DFT results

formula & system & theory & remark & result \\
\hline
hydrogen transfer from adsorbed SiHBr₃ to the Si-terminated TiSi(210) surface (b < c < a setting) to form adsorbed SiBr₃ & - & optB88-vdW//rev-vdW-DF2 & not checked against measurements & reaction energy (each species adsorbed separately) -0.43 eV \\
the reaction Mo((CH3)3CN)2* → Mo((CH3)3CN)* + (CH3)3CN* on Si-terminated Mo3Si(110) & - & optB88-vdW//rev-vdW-DF2 & this method puts whole depositions too far uphill & reaction energy (each species adsorbed separately) 0.34 eV \\
otherwise clean Si₀.₂₅Ge₀.₇₅(001) 2×1 surface & reaction Cl* + H* → HCl(g) (recombinative desorption) at neighbouring atoms of two dimers in one row (Si-Cl and Si-H), slab model with a 2.51 nm² lateral cell & RPBE//r2SCAN+rVV10 & not checked against measurements; one random arrangement of the alloy & reaction energy (to the separated products) 2.08 eV; reaction energy (to the adsorbed products, before desorption) 2.12 eV; desorption energy of the gaseous product -0.04 eV \\
amorphous SiOC (9 at.% C, no H, modeled as Si₄₂C₁₀O₆₄) & reaction Si-O + H2 → Si-H + H-O of one molecule with one Si-O bond, mean value for 3 representative bonds & r2SCAN+rVV10 & this method missed its lab check on reaction energies; the glass is a bond-switching model; at some sites the attacked bond doesn't fully break & reaction energy (from the free gas and the empty glass, negative if favourable) 1.59 eV \\
Si(111) with every top Si atom bearing a single Cl & etch step H(g) → H (on the site's own Si), with the surface's Si-Si (the named bond) parted (the first reaction of H• near the Si-Si back bond of (*Si)2SiCl2; once the site has reacted with 1 Cl2), periodic surface cell, 1.15 nm² in area & RPBE//r2SCAN+rVV10 & not checked against measurements; an adsorbed atom starts beneath the surface; includes the strain of a crowded layer; its electronic state is in doubt; the path was followed in a higher electronic state & reaction energy (from the separated reactants to the product) -2.53 eV \\
clean W(110) & reaction C2H5S* → C2H4 + SH* at a full inhibitor layer of ethanethiol (bound by EtSH → C2H5S* + ½ H2; 6.1 per nm²), 1.48 nm² of surface per supercell & rev-vdW-DF2//r2SCAN+rVV10 & r2SCAN+rVV10 missed its lab check on layers' densities and losses & reaction energy (to the separated products) 1.26 eV \\
amorphous SiO2 with 4.1 OH per nm² & reaction O-H* + O-WF5* → (O)2WF4* + HF (later ligand exchange; following O-H* + WF6 → O-WF5* + HF; the grafted W is bonded to one O of the surface), 1.45 nm² cell & rev-vdW-DF2//r2SCAN+rVV10 & not checked against measurements; one patch of a glass that a learned potential made & reaction energy (to the separated products) 0.74 eV; reaction energy (to the separated products, at the best site found) 0.70 eV; reaction energy (to the adsorbed products, before desorption) 0.42 eV; desorption energy of the gaseous product 0.31 eV \\
CH₃C(CH)CH₂* + O* -> CH₂C(CH)CH₂* + OH* on Ru (10-15) & - & rev-vdW-DF2 & not checked against measurements & reaction energy (each species adsorbed separately) -0.25 eV \\
clean Mo(110) & reaction MoO2Br2 → MoO2Br* + Br* at a full inhibitor layer of bis(dimethylamino)dimethylsilane (bound by SiMe2(NMe2)2 → SiC6H17N2* + ½ H2; 2.0 per nm²), less one molecule per cell,, 1.54 nm² of surface per supercell & optB88-vdW//r2SCAN+rVV10 & not checked against measurements; other bonds change too & reaction energy (from the separated reactants to the adsorbed products) -5.67 eV \\
RhCl(CO)₂* + AlH₃* -> AlH₃Cl* + Rh(CO)₂* on Al/Rh-terminated RhAl (110) & - & RPBE//rev-vdW-DF2 & this method puts whole depositions too far uphill & reaction energy (each species adsorbed separately) -1.08 eV \\
cleavage of SiICH₂CHCH₂* into CH₂CHCH₂* and SiI* on PtSi(011) terminated by Si (axis convention b < a < c) & - & RPBE//rev-vdW-DF2 & not checked against measurements & reaction energy (each species adsorbed separately) 0.21 eV \\
CH₃N(CH)CH₂* dissociation to CH₃N(CH)CH* + H* at the (111) surface of nickel & - & rev-vdW-DF2 & not checked against measurements & reaction energy (each species adsorbed separately) -0.12 eV \\
Cu₂O(100) surface bearing 5.6 bridging OH groups per nm², representing the native oxide of copper & reaction MoF6 → MoF5* + F*, 1.43 nm² of surface per supercell & r2SCAN+rVV10 & not checked against measurements & reaction energy (from the separated reactants to the adsorbed products) -1.34 eV \\
elementary step TiF* → Ti* + F* on the (100) surface of TiN with mixed N/Ti termination & - & optB88-vdW//rev-vdW-DF2 & this method puts whole depositions too far uphill & reaction energy (each species adsorbed separately) 1.02 eV \\
elementary step Ir(cyclo[CCHCHCHCH])(ads) → Ir(ads) + cyclo[CCHCHCHCH](ads) on the Ir(211) surface & - & optB88-vdW//rev-vdW-DF2 & this method puts whole depositions too far uphill & reaction energy (each species adsorbed separately) 0.32 eV \\
Mo(C₆H₆)(a) → Mo(a) + C₆H₆(a) on the (112) face of tetragonal MoSi₂ terminated by Si & - & rev-vdW-DF2 & this method puts whole depositions too far uphill & reaction energy (each species adsorbed separately) 1.73 eV \\
amorphous Al₂O₃ with 7.2 OH/nm² & reaction C3H9OSi* + H2O → C3H10OSi + OH* at a full inhibitor layer of (dimethylamino)trimethylsilane (bound by SiMe3(NMe2) + H* → SiC3H9* + C2H7N; 2.7 per nm²), 1.11 nm² of surface per supercell & rev-vdW-DF2//r2SCAN+rVV10 & r2SCAN+rVV10 missed its lab check on layers' densities and losses; one patch of a glass that a learned potential made; other bonds change too; the slab has a lower form & reaction energy (from the separated reactants to the adsorbed products) -0.21 eV; reaction energy (from the separated reactants to the separated products) 0.58 eV; desorption energy of the gaseous product 0.79 eV \\
the reaction SiClF2* → SiF2* + Cl* on Si/Ti-terminated C54-TiSi2(131) (axes a < b < c) & - & r2SCAN+rVV10//rev-vdW-DF2 & not checked against measurements & reaction energy (each species adsorbed separately) -0.50 eV \\
the reaction SiCl2N(C(CH3)(NCH(CH3)2))(CH(CH3)2)* → iPr-amd* + SiCl2* on Si-terminated NiSi2(111) & iPr-amd: N,N'-diisopropylacetamidinate & optB88-vdW//rev-vdW-DF2 & not checked against measurements & reaction energy (each species adsorbed separately) -0.06 eV \\
CCHCHCHCCC* fragmentation step giving CCHCHCHC* + C2* on a CoAl(110) slab with an Al/Co mixed termination & - & r2SCAN+rVV10//rev-vdW-DF2 & not checked against measurements; the energy of spin polarization is rev-vdW-DF2's; the program warned about an electronic state; the slab's lower magnetic state isn't used & reaction energy (each species adsorbed separately) -0.68 eV \\
Cu(111) with a terrace I coverage of 1.1 nm⁻² & etch step *CuI + *I → CuI2(g) (the Cu is an adatom, and takes I from the terrace), periodic surface cell, 0.88 nm² in area & RPBE//r2SCAN+rVV10 & not checked against measurements & reaction energy (to the adsorbed products, before desorption) -0.19 eV \\
AlBrCl₃(ads) → AlCl₃(ads) + Br(ads) on Al-terminated Al₃Ta(110) & - & r2SCAN+rVV10//rev-vdW-DF2 & this method puts whole depositions too far uphill & reaction energy (each species adsorbed separately) -0.27 eV \\
a-Si₃N₄ surface bearing 4.3 NH₂ groups and 4.3 NH groups per nm² & reaction phenol → OPh* + H* (by O-H scission, opening one of the surface's Si-N bonds), 1.16 nm² of surface per supercell & optB88-vdW//r2SCAN+rVV10 & not checked against measurements; its edge-sharing tetrahedra may be unusually reactive; one patch of a glass that a learned potential made; the slab has a lower form & reaction energy (from the separated reactants to the adsorbed products) -1.52 eV \\
MoO(NH)(OH)* dissociation to MoO(OH)* + NH* on β-Mo₂N(001) (Mo/N termination) & - & optB88-vdW//rev-vdW-DF2 & this method puts whole depositions too far uphill & reaction energy (each species adsorbed separately) -0.45 eV \\
TaBr₂(ads) → TaBr(ads) + Br(ads) on Si-terminated TaSi₂(10-12) & - & rev-vdW-DF2 & this method puts whole depositions too far uphill & reaction energy (each species adsorbed separately) -0.10 eV \\
bond cleavage in C₂H₅* yielding CH₃CH* + H* on ε-TaN(10-11) terminated by N atoms & - & RPBE//rev-vdW-DF2 & not checked against measurements & reaction energy (each species adsorbed separately) -0.51 eV \\
CHCCHCCH* → CHCCH* + CHC* on Al-terminated RuAl(100) & - & rev-vdW-DF2 & not checked against measurements & reaction energy (each species adsorbed separately) 1.06 eV \\
reaction HfCl* → Hf* + Cl* on Si-terminated HfSi(210) (axes b < c < a) & - & r2SCAN+rVV10//rev-vdW-DF2 & this method puts whole depositions too far uphill & reaction energy (each species adsorbed separately) 1.14 eV \\
amorphous TiO₂ with 4.1 OH/nm² & reaction O-H* + Ru(EtCp)2 → O-Ru(EtCp)* + EtCpH (Ru(EtCp)2 = bis(ethylcyclopentadienyl)ruthenium) at a full inhibitor layer of acetylacetone (enol) (bound by Hacac + OH* → C5H7O2* + H2O; 2.0 per nm²), 1.46 nm² of surface per supercell & optB88-vdW//r2SCAN+rVV10 & not checked against measurements; one patch of a glass that a learned potential made & reaction energy (from the separated reactants to the adsorbed products) 0.32 eV; reaction energy (from the separated reactants to the separated products) 0.41 eV \\
amorphous Ta₂O₅ with 4.7 OH/nm² & reaction Ru(tmm)(CO)3 → Ru(tmm)(CO)2* + CO (Ru(tmm)(CO)3 = tricarbonyl(trimethylenemethane)ruthenium) at a full inhibitor layer of ethanol (bound by EtOH + OH* → C2H5O* + H2O; 4.7 per nm²), less one molecule per cell,, 1.27 nm² of surface per supercell & ωB97M-V//r2SCAN+rVV10 & not checked against measurements; one patch of a glass that a learned potential made; the slab has a lower form & reaction energy (from the separated reactants to the adsorbed products) 0.88 eV; reaction energy (from the separated reactants to the separated products) 0.99 eV \\
cyclo[C(CH₂CH₃)(SiCl)CHCHCHCH]* to cyclo[C(CH₂CH₃)(Si)CHCHCHCH]* + Cl* over Ru/Si-terminated CsCl-type RuSi(110) & - & rev-vdW-DF2 & not checked against measurements & reaction energy (each species adsorbed separately) 0.69 eV \\
Ge(111) with every top Ge atom bearing a single Cl & etch step (*Ge)3GeCl + H(g) → (*Ge)2GeHCl + *Ge• (H• breaking the Ge-Ge back bond), periodic surface cell, 1.25 nm² in area & rev-vdW-DF2//r2SCAN+rVV10 & not checked against measurements; its electronic state is in doubt & reaction energy (from the separated reactants to the product) -0.91 eV \\